Calculated properties

r2SCAN+rVV10 gives a C atom (in C7H5CoO2; bonded to O and Co, and to N of the surface) of reacted CoCp(CO)2 (turned into C7H7CoNO2 (with NH2 from the slab, on Hf)) on aminated monoclinic HfO2(001), with 3.8 bridging NH2 and 3.8 bridging OH per nm² (coverage 0.95 per nm²) (remark: the surface is metastable, as it has a lower form; other products may be lower) a bond length C-O of 1.31 Å, a bond length C-Co of 1.84 Å, a bond length C-N (to the surface) of 1.33 Å and a height above the adsorbate-free surface's top heavy atom of 1.2 Å.
r2SCAN+rVV10 gives a C atom (in C6O5W; bonded to O and W, and to N of the surface) of reacted W(CO)6 (split into C6O5W (on Ga and N) and O (on Ga)) on bare GaN (10-10) substrate (adsorbate coverage of 1.01 per nm²) (remark: other products may be lower) a bond length C-O of 1.27 Å, a bond length C-W of 2.24 Å, a bond length C-N (to the surface) of 1.41 Å and a height above the adsorbate-free surface's top heavy atom of 1.3 Å.